{"compound": "Fe2B", "space_group": "I4/mcm", "system": "(100) surface, 7.5 Å film", "method": "DFT-PBEsol", "work function Φ [eV]": 3.76, "experiment": "Fe2B (I4/mcm): work function 3.3 eV"}
{"compound": "Mg-La-Pd compound Mg3La2Pd2", "space_group": "C2/m", "system": "(100) facet, slab thickness = 14.4 Å", "method": "r2SCAN+SOC", "remark": "doubtful: it includes the strain energy of another functional's geometry", "surface energy per unit area [J m⁻²]": 1.04}
{"compound": "Cu2CoCrO4", "space_group": "C2/m", "method": "GAM", "largest single-site spin moment (m_max) [μB]": 2.906}
{"compound": "PdFe5Pt", "space_group": "Cm", "method": "EAM (force field)", "cell volume per atom [Å3/atom]": 11.9}
{"compound": "YScTl2Te4 (yttrium scandium thallium telluride)", "space_group": "P2/m", "system": "neutral Tl antisite on the Y site, 32-atom simulation cell, with respect to the elemental phases", "method": "OFR2", "remark": "doubtful: it includes the strain energy of another functional's geometry", "defect formation enthalpy ΔHf [eV]": 4.23}
{"compound": "Mg-Pt-Cu compound Mg4Pt5Cu", "space_group": "P4/mmm", "system": "(101) facet, slab thickness = 11.6 Å", "method": "N12", "work function Φ [eV]": 3.63}
{"compound": "Sr-Ni-Al compound SrNiAl2", "space_group": "R3m", "method": "vdW-DF-cx", "remark": "doubtful: it includes the strain energy of another functional's geometry", "ΔEf [eV atom⁻¹]": -0.35}
{"compound": "TaSi2C3(11-20) slab", "space_group": "P3m1", "system": "slab thickness = 4.2 Å", "method": "DFT (r2SCAN)", "average nearest-neighbor distance [angstrom]": 1.768, "film thickness t from the outermost nuclear positions [angstrom]": 3.126, "smallest interatomic separation [angstrom]": 1.369}
{"compound": "Rh-Cu-Al compound Rh5CuAl4", "space_group": "P4/mmm", "method": "DFT-PBEsol", "bulk modulus [GPa]": 212}
{"compound": "SnGe5 (tin germanide)", "space_group": "P-3m1", "system": "neutral Ge vacancy (site 3 of 5), Sn-rich limit, 36-atom supercell", "method": "PET-OMat-S (machine-learned potential)", "defect formation enthalpy ΔHf [eV]": 1.86}
{"compound": "Ca2YAu3", "space_group": "Cmmm", "system": "(010) surface, 22.8 Å film", "method": "DFT (LDA)", "DOS within ~0.2 eV of EF [states/eV per atom]": 0.648}
{"compound": "C54 titanium disilicide", "space_group": "Fddd", "system": "substitutional Ag on the Ti site, 1/12 substitution", "method": "PET-OMat-S (machine-learned potential)", "substitutional energy [eV]": 3.55}
{"compound": "Ti-Ta-Nb compound TiTa2Nb5", "space_group": "I4/mmm", "method": "hybrid DFT (HSE06)", "DOS within ~0.4 eV of EF [states/eV per atom]": 1.251}
{"compound": "4H-zinc sulphide", "space_group": "P6_3mc", "system": "substitutional Rh on the Zn site (site 2 of 2), 1/16 substitution", "method": "DFT (r2SCAN)", "calculated widest band gap in the vicinity of the Fermi level [eV]": 0.623, "calculated energy separation between the highest filled and lowest empty states [eV]": 0.623, "experiment": "undoped ZnS (4H, P63mc): band gap 3.85 eV"}
{"compound": "lithium metal", "space_group": "Immm", "system": "substitutional Ti, 1/48 substitution", "method": "DFT (r2SCAN)", "DOS within ~0.4 eV of EF [states/eV per atom]": 0.448, "spin polarization near the Fermi level [%]": 5.50, "total magnetic moment per cell [μB]": 3.239, "largest single-site spin moment (m_max) [μB]": 2.244}
{"compound": "Ta-W-Co compound TaWCo4", "space_group": "P6_3mc", "system": "(10-10) facet, slab thickness = 4.0 Å", "method": "DFT (r2SCAN)", "average nearest-neighbor distance [angstrom]": 2.365, "film thickness t from the outermost nuclear positions [angstrom]": 2.810, "smallest interatomic separation [angstrom]": 2.246}
{"compound": "Fr-Bi compound Fr3Bi", "space_group": "Fm-3m", "system": "(110) facet, slab thickness = 13.3 Å", "method": "DFT (r2SCAN)", "average nearest-neighbor distance [angstrom]": 4.087, "film thickness t from the outermost nuclear positions [angstrom]": 11.44, "smallest interatomic separation [angstrom]": 4.041}
{"compound": "Hf4Ag3AuCu16", "space_group": "P-43m", "method": "MACE-MPA-0 (machine-learned potential)", "bulk modulus [GPa]": 136}
{"compound": "AgSbSe3", "space_group": "C2/m", "system": "neutral Sb vacancy, 30-atom simulation cell, with respect to the elemental phases", "method": "PET-OMat-S (machine-learned potential)", "defect formation enthalpy ΔHf [eV]": 1.89}
{"compound": "SnI2O6F2", "space_group": "P21", "system": "sheet, 2 layers", "method": "optB88-vdW", "remark": "doubtful", "E_vac − E_CBM [eV]": 4.55}
{"compound": "Y3In3Ga2N8 (yttrium indium gallium nitride)", "space_group": "Pm", "system": "neutral In vacancy (site 3 of 3), 32-atom simulation cell, with respect to the elemental phases", "method": "SevenNet-0+D3(BJ) (machine-learned potential)", "defect formation enthalpy ΔHf [eV]": 5.61}
{"compound": "CaCu2SiSe3Te", "space_group": "Cm", "method": "hybrid DFT (HSE06)", "electron band mass [m_0]": 0.20}
{"compound": "Ga3AlP3As", "space_group": "Pmm2", "system": "substitutional Te on the P site (site 3 of 6), 1/12 substitution", "method": "DFT (LDA)", "remark": "doubtful: it includes the strain energy of another functional's geometry", "substitutional energy [eV]": 1.46}
{"compound": "Y2CuTe (yttrium copper telluride)", "system": "(010)-oriented film, thickness ≈ 11 Å, indices referred to the ordered cell", "method": "hybrid DFT (HSE06)", "work function Φ [eV]": 3.71}